Computed values

Formula	Space group	Functional	NN Nb–Fe separation [Å]	NN Nb–Mo separation [Å]	d<sub>NN</sub>(Nb–Nb) [Å]
Nb<sub>6</sub>Mo<sub>3</sub>Fe	P2<sub>1</sub>/m, #11	r2SCAN meta-GGA	2.72	2.72	2.77